Computed values

1. luzonite-type InGa3P4 [P-43m]: SCAN average volume per atom 22 Å^3/atom